Crystal & Symmetry & Case & Theory & Remark & Result \\
\hline
Ga7Al7O12F2 & P-1 & middle pair & r2SCAN meta-GGA & doubtful & pair association energy (negative favors association) -0.149 eV \\
rhombohedral In4Rh2IrBa & #166 & (10-10) facet, t_film = 6.5 Å & r2SCAN meta-GGA & - & mean nearest-neighbor separation 2.751 Å; film thickness measured between the outermost atomic centers 5.775 Å; smallest interatomic separation 2.536 Å \\
orthorhombic InPd2Ag4Sb & #71 & - & optB88-vdW & - & calculated Eg 0.0 eV \\
Au2AgZn4 & R-3m & - & HSE12s & - & electronic density of states near the Fermi level (within about 0.2 eV) 0.228 states/eV per atom \\
tetragonal AlGa2NP2 & #119 & - & PET-OMat-S (machine-learned potential) & - & incompressibility 95 GPa \\
tetragonal La4PS3 & #139 & - & HSE06 hybrid DFT & - & elastic tensor component C33 201.4 GPa; elastic tensor component C44 31.78 GPa; ν_VRH 0.259; isotropic aggregate VP 5.207 km s⁻¹; vt (polycrystal) 2.971 km s⁻¹; θD from elastic constants 332.9 K \\
BaSr2Pb2Nb4O15 & P3m1 & - & mBEEF & doubtful & electron effective mass m* 0.91 mₑ \\
IrCo2Ni2Al5 & P4mm & (110) surface, 4.1 Å film & r2SCAN meta-GGA & doubtful & electronic density of states near the Fermi level (within about 0.2 eV) 0.541 states/eV per atom \\
hexagonal InPt2Gd & #194 & (10-10) facet, t_film = 11.8 Å & DFT (PBEsol) & - & E_surf 1.7 J/m2 \\
orthorhombic In2RhLa & #63 & (0 0 1) facet, t_film = 15.8 Å & BEEF-vdW & - & vacuum work function 4.1 eV \\
tetragonal SnCuPd & #139 & (0 0 1) facet, t_film = 6.8 Å & r2SCAN meta-GGA & - & calculated Eg 0.0 eV \\
MoWTeS2Se & - & free-standing 2D crystal & rev-vdW-DF2 & - & mixing energy relative to isostructural WMoS3Se and WMoTe3Se sheets 30.18 meV atom⁻¹ \\
orthorhombic Al3Ca2 & #43 & (1 0 0) facet, t_film = 5.1 Å & r2SCAN meta-GGA & - & electronic density of states near the Fermi level (within about 0.2 eV) 0.482 states/eV per atom \\
ramsdellite TiO2 & - & calcium incorporated on the titanium sublattice, x_Ca = 12.5% & N12 & - & net spin magnetization integrated over the cell 1.999 Bohr magnetons; maximum atom-resolved spin moment 0.648 Bohr magnetons \\
AlTa3C2 MAX phase & - & magnesium incorporated on the aluminum sublattice, x_Mg = 25% & r2SCAN meta-GGA & - & cell length a 3.099 Å; c-axis lattice parameter 19.37 Å; average distance from the impurity site to the 12 nearest atoms 3.082 Å; relative change in volume per atom 1.643 % \\
tetragonal FeHfScMg & #99 & (1 1 0) facet, t_film = 10.8 Å & DFT (PBEsol) & - & vacuum work function 3.8 eV \\
ThPtAl & P31m & neutral Th vacancy, 54-atom cell, from the pure elements & r2SCAN+SOC & doubtful: it includes the strain energy of another functional's geometry & formation enthalpy 3.7 eV \\
orthorhombic Cu2BaP4 & #70 & (0 1 0) facet, t_film = 5.0 Å & HSE06 hybrid DFT & - & IP 3.9 eV \\
monoclinic ReOF2 & #12 & - & r2SCAN meta-GGA & - & calculated Eg 0.0 eV \\
RuRh3 & P63/mmc & (0001) surface, 4.3 Å film & r2SCAN meta-GGA & doubtful & electronic density of states near the Fermi level (within about 0.2 eV) 1.853 states/eV per atom \\
monoclinic Tl2ScLaSe4 & #10 & hafnium incorporated on the scandium sublattice, 1 of 4 replaced & PET-OMAD-S (machine-learned potential) & - & ΔE_sub 1.0 eV \\
triclinic Pt5S4Se3Te3 & #1 & - & r2SCAN+D3(BJ) & - & electronic density of states near the Fermi level (within about 0.4 eV) 0.225 states/eV per atom \\
orthorhombic Al5Ge & #65 & neutral germanium on the aluminum site (site 3 of 3), 36 atoms per supercell & optB86b-vdW & - & electronic density of states near the Fermi level (within about 0.4 eV) 0.404 states/eV per atom \\
Ca6CuPd2Au3 & Cmmm & - & HSE06 hybrid DFT & - & V/N 23 Å3/atom \\